PBEsol gives RbSrRhF6 (F-43m) (remark: doubtful) a directionally averaged hole effective mass (harmonic mean) of 5.141 mₑ. PBEsol predicts that scheelite-type yttrium orthovanadate (-4.5% uniaxial strain parallel to [001]) (remark: doubtful) has a directionally averaged hole effective mass (harmonic mean) of 2.079 mₑ. r2SCAN predicts that HfZrPt₂AlBi (I4̄) (-2% uniaxial strain parallel to [001]) has a directionally averaged hole effective mass (harmonic mean) of 0.602 mₑ, a ΔE vs. the undeformed cell of 4.061 meV atom⁻¹ and a uniaxial stress σ (positive in tension) of -3.083 GPa. WC gives AlB₂P₂Sb (P3m1) a directionally averaged hole effective mass (harmonic mean) of 0.284 mₑ. r2SCAN+D3(BJ) gives C₁₀H₅ClS₃ (P1̄) a directionally averaged hole effective mass (harmonic mean) of 4.049 mₑ. PBEsol predicts that strontium gallium arsenide (Sr₃Ga₂As₄) (C2/c) (-0.8% (100) biaxial strain) has a directionally averaged hole effective mass (harmonic mean) of 0.201 mₑ, a ΔE vs. the undeformed cell of 1.197 meV atom⁻¹ and an average in-plane stress (tensile positive) of -0.811 GPa. r2SCAN gives zinc gallium fluoride (ZnGaF₅) (Immm) (-1.5% uniaxial strain parallel to [100]) a directionally averaged hole effective mass (harmonic mean) of 1.807 mₑ and a uniaxial stress σ (positive in tension) of -3.609 GPa. SCAN+rVV10 gives YSeS (Cm) a directionally averaged hole effective mass (harmonic mean) of 0.881 mₑ. PBEsol predicts that keatite (SiO2) (P43212) (+1.5% uniaxial strain along [001], other dimensions held) (remark: doubtful) has a directionally averaged hole effective mass (harmonic mean) of 2.877 mₑ. LDA predicts that CH₃BCl₅NSi (P2₁/m) (remark: doubtful) has a directionally averaged hole effective mass (harmonic mean) of 2.326 mₑ. r2SCAN gives CdAl₄SbAs₃Se (Pm) (+1.5% (100) biaxial strain) a directionally averaged hole effective mass (harmonic mean) of 0.307 mₑ, a ΔE vs. the undeformed cell of 4.746 meV atom⁻¹ and an average in-plane stress (tensile positive) of 2.027 GPa. HSE06 gives GdAgS2 (R-3m) (remark: doubtful) a directionally averaged hole effective mass (harmonic mean) of 0.345 mₑ. r2SCAN predicts that MgCu₂SiSSe₃ (Cm) (+1.6% (001) biaxial strain, out-of-plane dimension fixed) has a directionally averaged hole effective mass (harmonic mean) of 0.515 mₑ, a ΔE vs. the undeformed cell of 5.127 meV atom⁻¹ and an average in-plane stress (tensile positive) of 2.346 GPa. GLLB-SC predicts that Mg2Cd2Se3Te (C2) has a directionally averaged hole effective mass (harmonic mean) of 0.449 mₑ. LAK predicts that CuAlC₄N₄ (P4̄3m) (remark: doubtful) has a directionally averaged hole effective mass (harmonic mean) of 5.153 mₑ. PBEsol predicts that anatase titanium dioxide (+2.25% shear deformation between [001] and [110]) (remark: doubtful) has a directionally averaged hole effective mass (harmonic mean) of 1.411 mₑ. In experiments on unstrained TiO2 (anatase, I41/amd), the hole mass is 0.8 m_e.